Task: estimate the r²SCAN+rVV10 result for the monoclinic H3PtSr (11-1) surface (C2/c, #15).
Answer: γ_surf 0.60 J/m^2

Task: estimate the Boltzmann equation in the hybrid HSE06 result for monoclinic MgP4 (magnesium tetraphosphide) (P21/c, #14).
Answer: relative coherence contribution to the lattice thermal conductivity at 300 K (BTE, HSE06) 2.00 %, ratio of maximum to minimum directional lattice thermal conductivity at 300 K from the Boltzmann transport equation with HSE06 1.54, lowest directional lattice thermal conductivity at 300 K from the Boltzmann transport equation with HSE06 6.07 W/(m K), mean relative phonon linewidth at 300 K (HSE06) 1.0 % and κ_l,avg (HSE06, T = 300 K) 7.77 W/(m K)

Q: What does r²SCAN+rVV10 give for rhombohedral AlIrSr2 (R3m, #160)?
A: The K_0 is 31 GPa.

Q: What does first-order quasi-harmonic phonons in HSE06 (with r²SCAN's k-mesh correction) give for tetragonal BeGeN2 (I-42d, #122)?
A: The quasi-harmonic atomic volume at 300 K (HSE06) is 9.23 Å^3/atom and the fraction of the positive contribution to thermal expansion canceled by modes with negative Grüneisen parameters at 300 K (HSE06) is 1 %.

Q: What does r²SCAN+U give for orthorhombic NaCoO2 (sodium cobalt oxide) (Pna21, #33)?
A: The mean atomic volume is 12.6 Å^3/atom.

Q: What does r²SCAN+rVV10 give for Mg4Pt4GeSb3 (P-43m)?
A: The minimum ħω_p over polarizations is 4.77 eV, the ω_p,mid/ω_p,max (principal values) is 1, the α_sol (flat surface) is 33 %, the visible light transmittance of a film 10 nm thick is 75 %, the localized surface plasmon resonance quality factor −ε_1/ε_2 at 633 nm is 2.26 and the reflectance R at λ = 633 nm is 76 %.

Q: What does HSE06, on the structure from r²SCAN give for cubic C3EuN6Na4 (Im-3m, #229)?
A: The high-frequency dielectric constant (HSE06) is 3.38.

Q: What does phonons at Γ and the response to a field (r²SCAN+rVV10) give for orthorhombic CuHfSe3Tl (Cmcm, #63) (temperature: 600, carriers: electrons, doping: 19)?
A: The static dielectric constant used in AMSET is 38.9 and the effective PO phonon energy ħω_PO is 17 meV.

Q: What does r²SCAN give for orthorhombic InSe2Sn2Te (Imm2, #44)?
A: The mean atomic volume is 28.8 Å^3/atom.

Task: estimate the r²SCAN result for orthorhombic RhS3Sm (Pnma, #62).
Answer: formation energy from the elements -1.50 eV atom⁻¹

Q: What does r²SCAN give for Sr3MoO6 (P21/c)?
A: The shear modulus G is 53 GPa and the E is 135 GPa.

Q: What does r²SCAN give for orthorhombic AlOTi3 (Cmcm, #63)?
A: The formation energy from the elements is -1.39 eV atom⁻¹.